Calculated properties

DFT-r2SCAN run on TaFeCoNi (Pmmm) finished: ratio of absorption cross-section to particle volume for a small sphere suspended in water at wavelengths of 400 to 700 nm = 7.7 μm²/μm³, ratio of absorption cross-section to particle volume for a small sphere suspended in water at wavelengths of 700 to 1350 nm = 2.6 μm²/μm³
DFT-r2SCAN run on Hf2Cu2Al3 (Cmcm) finished: per-atom electron population of the occupied Hf(5d) states = 3.3, Hf 5d-band center vs. E_F (occupied states) = -2.11 eV, per-atom electron population of the occupied Cu(3d) states = 9.7, Cu 3d-band center vs. E_F (occupied states) = -3.47 eV, per-atom electron population of the occupied Al(3p) states = 2.3, Al 3p-band center vs. E_F (occupied states) = -3.15 eV
DFT-r2SCAN run on Fe₄Zn (I4/m) finished: magnetization M = 2.13 μB/atom
DFT-r2SCAN run on SrMgPt₄ (F4̄3m) finished: g(E_F) = 1.11 per eV per atom
DFT-r2SCAN run on γ-Li₃VO₄ finished: B/G = 1.98, longitudinal wave velocity = 6.54 km/s, transverse wave speed c_T = 3.59 km/s, Debye velocity = 4.00 km/s, Debye temperature θ_D = 540 K, κ_ph,min = 1.6 W/mK
r²SCAN+rVV10 run on Y₈AsTe₃S₃ (R3̄m) finished: Y–S nearest-neighbor distance = 2.72 Å, Y–As nearest-neighbor distance = 2.83 Å, Y–Te nearest-neighbor distance = 3.07 Å
r²SCAN+U run on CoPdIrO₆ (P3̄1c) finished: site-resolved magnetic moment (Co) = 2.52 Bohr magnetons, site-resolved magnetic moment (Pd) = -0.03 Bohr magnetons, site-resolved magnetic moment (Ir) = -0.98 Bohr magnetons, site-resolved magnetic moment (O) = -0.19 Bohr magnetons
DFT-r2SCAN run on TaW4Si10 (I4/mmm) finished: average net Bader charge per Ta atom = 0.91 e, average net Bader charge per W atom = 0.12 e, average net Bader charge per Si atom = -0.14 e
DFT-r2SCAN run on Y₄PdAl (F4̄3m) finished: interband contribution to ε_2 at 3 eV = 9.4, interband contribution to ε_2 at 5 eV = 7.2
DFT-r2SCAN run on NbMnP (Pnma) finished: mean combined spin moment of each Mn atom and the polarization it induces = 2.32 Bohr magnetons
DFT-r2SCAN run on Ca₄MnN₄ (Pnma) finished: average net Bader charge per Ca atom = 1.44 e, average net Bader charge per Mn atom = 0.94 e, average net Bader charge per N atom = -1.68 e
r²SCAN+U shifted to the HSE06 gap run on CaLaFeO₄ (I4mm) finished: long-wavelength refractive index = 2.10, high-frequency dielectric constant ε_∞ = 4.40, refractive index at a wavelength of 589 nm = 2.16, Δn(λ → ∞) = 0.001, Δn(589 nm) = 0.010, Abbe's number = 23
DFT-r2SCAN run on SrRuO₄ (I4₁/amd) finished: mean Sr Bader volume = 16.5 Å^3, mean Ru Bader volume = 12.7 Å^3, mean O Bader volume = 17.6 Å^3
DFT-r2SCAN run on Ra₂HfSnO₆ (Fm3̄m) finished: formation energy from the elements = -2.99 eV/atom
DFT-r2SCAN run on Sc2FePd (P4/mmm) finished: site-resolved magnetic moment (Sc) = -0.32 Bohr magnetons, site-resolved magnetic moment (Fe) = 2.34 Bohr magnetons
DFT-r2SCAN run on La3NiZn3 (Imm2) finished: hyperbolic window width = 0.00 eV, absorptive part ε_2 of the interband dielectric function averaged from 800 to 2500 nm = 48
r²SCAN+rVV10 run on Cs₂Ca₂BiAs (P4mm) finished: formation energy from the elements = -0.99 eV/atom
DFT-r2SCAN run on MgNiAl₉ (P6₃/mmc) finished: electric field gradient (EFG) V_zz at magnesium nuclei = -0.10 ×10²¹ V/m², η of the EFG at Mg = 0.00, absolute value of the nuclear quadrupole coupling constant of magnesium = 0.496 MHz, highest Mg NQR frequency = 0.149 MHz, electric field gradient (EFG) V_zz at nickel nuclei = -0.69 ×10²¹ V/m², η of the EFG at Ni = 0.00
DFT-r2SCAN run on Ti₆Rh₅Ge (Immm) finished: per-atom electron population of the occupied Ge(4p) states = 3.2, Ge 4p-band center vs. E_F (occupied states) = -3.79 eV
DFT-r2SCAN run on CuZnGaSe₃ (Cm) finished: per-atom electron population of the occupied Ga(4p) states = 1.7, per-atom electron population of the occupied Se(4p) states = 4.8, occupied Se 4p band center relative to the valence band maximum = -3.86 eV
r²SCAN+rVV10 run on Cs3K3CaI8 (R-3m) finished: per-atom electron population of the occupied Cs(5p) states = 6.0, occupied Cs 5p band center relative to the valence band maximum = -7.00 eV, per-atom electron population of the occupied K(3p) states = 6.0, occupied K 3p band center relative to the valence band maximum = -12.27 eV, per-atom electron population of the occupied I(5p) states = 5.7, occupied I 5p band center relative to the valence band maximum = -0.59 eV
DFT-r2SCAN run on Zr₅GeSb₃ (P6₃/mcm) finished: intraband plasma frequency = 2.74 eV, rms Fermi velocity ⟨v_F²⟩^(1/2) = 3.58 ×10⁵ m/s, ρ_0 × λ = 25.8 ×10⁻¹⁶ Ω m², ω_p,min = 2.44 eV, ħω_p (max) = 3.27 eV, product of bulk resistivity and mean free path (ρ_0λ) along the optimal axis = 18.5 ×10⁻¹⁶ Ω m²
DFT-r2SCAN run on Mn₂GaC (R3̄m) finished: electric field gradient (EFG) V_zz at manganese nuclei = -1.14 ×10²¹ V/m², η of the EFG at Mn = 0.00, absolute value of the nuclear quadrupole coupling constant of manganese = 9.09 MHz, highest Mn NQR frequency = 2.73 MHz, electric field gradient (EFG) V_zz at gallium nuclei = -10.1 ×10²¹ V/m², η of the EFG at Ga = 0.00
DFT-r2SCAN run on KMnScS₃ (Cmcm) finished: per-atom electron population of the occupied K(3p) states = 6.0, occupied K 3p band center relative to the valence band maximum = -13.56 eV, per-atom electron population of the occupied Mn(3d) states = 5.4, occupied Mn 3d band center relative to the valence band maximum = -2.41 eV, per-atom electron population of the occupied Sc(3d) states = 1.6, per-atom electron population of the occupied S(3p) states = 5.0